DFT results

r2SCAN+rVV10 run on In2TaNb2S6 (#155) finished: modulus of rigidity (G) = 30.0 GPa, tensile modulus = 71.2 GPa, negative ratio of transverse to axial strain = 0.19, density = 5.52 g/cm³, hydrostatic bulk modulus = 25.2 GPa, universal anisotropy index (5G_V/G_R + K_V/K_R − 6) = 3.8
r2SCAN run on Y2Zn2Al3 (#63) finished: lightness in the CIE L*a*b* color space = 81, a* value = -1, colour coordinate b* = 4, C* (CIELAB color) = 4
r2SCAN run on ThNiSi (#109) finished: resistivity × MFP, worst axis = 22.0 ×10⁻¹⁶ Ω m²
r2SCAN+rVV10 shifted to the HSE06 gap run on RbAgCdCl4 (#11) finished: refractive index for 589 nm light polarised parallel to the b-axis = 1.76, refractive index along a* (λ = 589 nm) = 1.78, refractive index along the c axis at 589 nm = 1.81
r2SCAN+rVV10 run on HfP2O6Cl2 (#164) finished: mean atomic volume = 15.7 Å^3/atom
r2SCAN run on La2Pd4Sn3Sb (P-4m2) finished: first-neighbor distance r(Pd–Sn) = 2.62 Å, first-neighbor distance r(Pd–Sb) = 2.69 Å, first-neighbor distance r(La–Pd) = 3.47 Å
r2SCAN+rVV10 run on YMg2Bi2 (#164) finished: ε″ (interband, 3 eV) = 13, ε″ (interband, 5 eV) = 9.2
r2SCAN run on ordered Hf0.25Zr0.75Co (#47) (remark: metallic, and in good metals electrons carry most of the heat) finished: bulk modulus divided by modulus of rigidity = 1.92, longitudinal sound velocity = 5.16 km s⁻¹, shear sound velocity = 2.86 km s⁻¹, Debye sound velocity v_D = 3.19 km s⁻¹, characteristic Debye temperature Θ = 374 K, minimal lattice thermal conductivity (k_min) = 0.94 W m-1 K-1